gaseous PtBr(CO)2, name: bromodicarbonylplatinum by G0W0@ωB97X-D3(BJ)//ωB97X-D3(BJ) (remark: not checked against measurements) → ionisation energy of occupied level 7, counted from the highest, degenerate levels grouped 11.1 eV, ionisation energy of occupied level 8, counted from the highest, degenerate levels grouped 11.5 eV, ionisation energy of occupied level 9, counted from the highest, degenerate levels grouped 11.5 eV, ionisation energy of occupied level 10, counted from the highest, degenerate levels grouped 11.8 eV, ionisation energy of occupied level 11, counted from the highest, degenerate levels grouped 12.8 eV, ionisation energy of occupied level 12, counted from the highest, degenerate levels grouped 17.1 eV
gaseous tfac, name: the neutral radical of the trifluoroacetylacetonato ligand by G0W0@ωB97X-D3(BJ)//ωB97X-D3(BJ) (remark: not checked against measurements) → ionisation energy of occupied level 7, counted from the highest, degenerate levels grouped 14.0 eV, ionisation energy of occupied level 8, counted from the highest, degenerate levels grouped 14.5 eV, ionisation energy of occupied level 9, counted from the highest, degenerate levels grouped 14.5 eV, ionisation energy of occupied level 10, counted from the highest, degenerate levels grouped 15.4 eV, ionisation energy of occupied level 11, counted from the highest, degenerate levels grouped 15.4 eV, ionisation energy of occupied level 12, counted from the highest, degenerate levels grouped 15.8 eV
gaseous SiHFI, name: fluoroiodosilyl radical by G0W0@ωB97X-D3(BJ)//ωB97X-D3(BJ) (remark: not checked against measurements) → ionisation energy of occupied level 7, counted from the highest, degenerate levels grouped 15.6 eV, ionisation energy of occupied level 8, counted from the highest, degenerate levels grouped 16.2 eV, ionisation energy of occupied level 9, counted from the highest, degenerate levels grouped 16.5 eV, ionisation energy of occupied level 10, counted from the highest, degenerate levels grouped 18.6 eV, ionisation energy of occupied level 11, counted from the highest, degenerate levels grouped 18.9 eV, ionisation energy of occupied level 12, counted from the highest, degenerate levels grouped 21.8 eV
gaseous ZrEtCl2, name: dichloro(ethyl)zirconium by G0W0@ωB97X-D3(BJ)//ωB97X-D3(BJ) (remark: not checked against measurements) → ionisation energy of occupied level 7, counted from the highest, degenerate levels grouped 13.4 eV, ionisation energy of occupied level 8, counted from the highest, degenerate levels grouped 14.1 eV, ionisation energy of occupied level 9, counted from the highest, degenerate levels grouped 15.7 eV, ionisation energy of occupied level 10, counted from the highest, degenerate levels grouped 16.3 eV, ionisation energy of occupied level 11, counted from the highest, degenerate levels grouped 20.6 eV, ionisation energy of occupied level 12, counted from the highest, degenerate levels grouped 24.2 eV
gaseous Bi(NH2), name: amidobismuth by G0W0@ωB97X-D3(BJ)//ωB97X-D3(BJ) (remark: not checked against measurements) → ionisation energy of occupied level 7, counted from the highest, degenerate levels grouped 16.0 eV, ionisation energy of occupied level 8, counted from the highest, degenerate levels grouped 17.1 eV, ionisation energy of occupied level 9, counted from the highest, degenerate levels grouped 18.7 eV, ionisation energy of occupied level 10, counted from the highest, degenerate levels grouped 25.9 eV
gaseous Ti(CH2SiMe3)Cl3, name: trichloro(trimethylsilylmethyl)titanium by G0W0@ωB97X-D3(BJ)//ωB97X-D3(BJ) (remark: not checked against measurements) → ionisation energy of occupied level 7, counted from the highest, degenerate levels grouped 12.5 eV, ionisation energy of occupied level 8, counted from the highest, degenerate levels grouped 13.0 eV, ionisation energy of occupied level 9, counted from the highest, degenerate levels grouped 13.5 eV, ionisation energy of occupied level 10, counted from the highest, degenerate levels grouped 13.8 eV, ionisation energy of occupied level 11, counted from the highest, degenerate levels grouped 14.1 eV, ionisation energy of occupied level 12, counted from the highest, degenerate levels grouped 14.5 eV
gaseous Pd(acac)2, name: bis(acetylacetonato)palladium by G0W0@ωB97X-D3(BJ)//ωB97X-D3(BJ) (remark: not checked against measurements) → ionisation energy of occupied level 7, counted from the highest, degenerate levels grouped 9.9 eV, ionisation energy of occupied level 8, counted from the highest, degenerate levels grouped 10.6 eV, ionisation energy of occupied level 9, counted from the highest, degenerate levels grouped 11.0 eV, ionisation energy of occupied level 10, counted from the highest, degenerate levels grouped 12.1 eV, ionisation energy of occupied level 11, counted from the highest, degenerate levels grouped 12.3 eV, ionisation energy of occupied level 12, counted from the highest, degenerate levels grouped 12.9 eV
gaseous HfCl(OMe), name: chloro(methoxo)hafnium by G0W0@ωB97X-D3(BJ)//ωB97X-D3(BJ) (remark: not checked against measurements; the spin-orbit correction may lower a closed shell slightly too much) → ionisation energy of occupied level 7, counted from the highest, degenerate levels grouped 22.6 eV, ionisation energy of occupied level 8, counted from the highest, degenerate levels grouped 24.1 eV, ionisation energy of occupied level 9, counted from the highest, degenerate levels grouped 30.8 eV
gaseous Zr(OMe)4(OMe2), name: (dimethyl ether)tetramethoxozirconium by G0W0@ωB97X-D3(BJ)//ωB97X-D3(BJ) (remark: not checked against measurements) → ionisation energy of occupied level 7, counted from the highest, degenerate levels grouped 13.8 eV, ionisation energy of occupied level 8, counted from the highest, degenerate levels grouped 14.3 eV, ionisation energy of occupied level 9, counted from the highest, degenerate levels grouped 14.5 eV, ionisation energy of occupied level 10, counted from the highest, degenerate levels grouped 14.6 eV, ionisation energy of occupied level 11, counted from the highest, degenerate levels grouped 14.8 eV, ionisation energy of occupied level 12, counted from the highest, degenerate levels grouped 14.9 eV
gaseous PH2(NHtBu), name: (tert-butylamino)phosphine by G0W0@ωB97X-D3(BJ)//ωB97X-D3(BJ) → ionisation energy of occupied level 7, counted from the highest, degenerate levels grouped 13.6 eV, ionisation energy of occupied level 8, counted from the highest, degenerate levels grouped 14.3 eV, ionisation energy of occupied level 9, counted from the highest, degenerate levels grouped 14.7 eV, ionisation energy of occupied level 10, counted from the highest, degenerate levels grouped 15.6 eV, ionisation energy of occupied level 11, counted from the highest, degenerate levels grouped 16.3 eV, ionisation energy of occupied level 12, counted from the highest, degenerate levels grouped 18.6 eV
gaseous Zn(NEtMe), name: (ethylmethylamido)zinc by G0W0@ωB97X-D3(BJ)//ωB97X-D3(BJ) (remark: not checked against measurements) → ionisation energy of occupied level 7, counted from the highest, degenerate levels grouped 12.5 eV, ionisation energy of occupied level 8, counted from the highest, degenerate levels grouped 13.3 eV, ionisation energy of occupied level 9, counted from the highest, degenerate levels grouped 14.2 eV, ionisation energy of occupied level 10, counted from the highest, degenerate levels grouped 14.9 eV, ionisation energy of occupied level 11, counted from the highest, degenerate levels grouped 15.2 eV, ionisation energy of occupied level 12, counted from the highest, degenerate levels grouped 15.6 eV
gaseous GeH2(NHMe2), name: (dimethylamine)dihydridogermanium by G0W0@ωB97X-D3(BJ)//ωB97X-D3(BJ) → ionisation energy of occupied level 7, counted from the highest, degenerate levels grouped 16.3 eV, ionisation energy of occupied level 8, counted from the highest, degenerate levels grouped 17.6 eV, ionisation energy of occupied level 9, counted from the highest, degenerate levels grouped 18.0 eV
gaseous Sc(OH)(OEt)2, name: diethoxo(hydroxo)scandium by G0W0@ωB97X-D3(BJ)//ωB97X-D3(BJ) (remark: not checked against measurements) → ionisation energy of occupied level 7, counted from the highest, degenerate levels grouped 15.2 eV, ionisation energy of occupied level 8, counted from the highest, degenerate levels grouped 15.5 eV, ionisation energy of occupied level 9, counted from the highest, degenerate levels grouped 15.8 eV, ionisation energy of occupied level 10, counted from the highest, degenerate levels grouped 15.9 eV, ionisation energy of occupied level 11, counted from the highest, degenerate levels grouped 19.9 eV, ionisation energy of occupied level 12, counted from the highest, degenerate levels grouped 23.6 eV
gaseous Pd(OAc)2, name: bis(acetato)palladium by G0W0@ωB97X-D3(BJ)//ωB97X-D3(BJ) (remark: not checked against measurements) → ionisation energy of occupied level 7, counted from the highest, degenerate levels grouped 12.3 eV, ionisation energy of occupied level 8, counted from the highest, degenerate levels grouped 12.6 eV, ionisation energy of occupied level 9, counted from the highest, degenerate levels grouped 13.1 eV, ionisation energy of occupied level 10, counted from the highest, degenerate levels grouped 14.3 eV, ionisation energy of occupied level 11, counted from the highest, degenerate levels grouped 14.8 eV, ionisation energy of occupied level 12, counted from the highest, degenerate levels grouped 16.3 eV
gaseous SiH3(dmp), name: (3-dimethylaminopropyl)silane by G0W0@ωB97X-D3(BJ)//ωB97X-D3(BJ) → ionisation energy of occupied level 7, counted from the highest, degenerate levels grouped 13.0 eV, ionisation energy of occupied level 8, counted from the highest, degenerate levels grouped 13.4 eV, ionisation energy of occupied level 9, counted from the highest, degenerate levels grouped 14.2 eV, ionisation energy of occupied level 10, counted from the highest, degenerate levels grouped 14.6 eV, ionisation energy of occupied level 11, counted from the highest, degenerate levels grouped 15.0 eV, ionisation energy of occupied level 12, counted from the highest, degenerate levels grouped 15.6 eV
gaseous WO2(OH)(OtBu), name: (tert-butoxo)(hydroxo)dioxotungsten by G0W0@ωB97X-D3(BJ)//ωB97X-D3(BJ) (remark: not checked against measurements) → ionisation energy of occupied level 7, counted from the highest, degenerate levels grouped 13.1 eV, ionisation energy of occupied level 8, counted from the highest, degenerate levels grouped 13.5 eV, ionisation energy of occupied level 9, counted from the highest, degenerate levels grouped 13.7 eV, ionisation energy of occupied level 10, counted from the highest, degenerate levels grouped 14.0 eV, ionisation energy of occupied level 11, counted from the highest, degenerate levels grouped 14.1 eV, ionisation energy of occupied level 12, counted from the highest, degenerate levels grouped 14.6 eV
gaseous BF2(OH2), name: aquadifluoroboron by G0W0@ωB97X-D3(BJ)//ωB97X-D3(BJ) (remark: not checked against measurements) → ionisation energy of occupied level 7, counted from the highest, degenerate levels grouped 15.9 eV, ionisation energy of occupied level 8, counted from the highest, degenerate levels grouped 16.3 eV, ionisation energy of occupied level 9, counted from the highest, degenerate levels grouped 16.9 eV, ionisation energy of occupied level 10, counted from the highest, degenerate levels grouped 17.8 eV, ionisation energy of occupied level 11, counted from the highest, degenerate levels grouped 18.0 eV, ionisation energy of occupied level 12, counted from the highest, degenerate levels grouped 19.6 eV
gaseous GeO(OH), name: hydroxooxogermanium by G0W0@ωB97X-D3(BJ)//ωB97X-D3(BJ) (remark: not checked against measurements) → ionisation energy of occupied level 7, counted from the highest, degenerate levels grouped 13.2 eV, ionisation energy of occupied level 8, counted from the highest, degenerate levels grouped 13.9 eV, ionisation energy of occupied level 9, counted from the highest, degenerate levels grouped 15.3 eV, ionisation energy of occupied level 10, counted from the highest, degenerate levels grouped 15.7 eV, ionisation energy of occupied level 11, counted from the highest, degenerate levels grouped 18.5 eV, ionisation energy of occupied level 12, counted from the highest, degenerate levels grouped 27.9 eV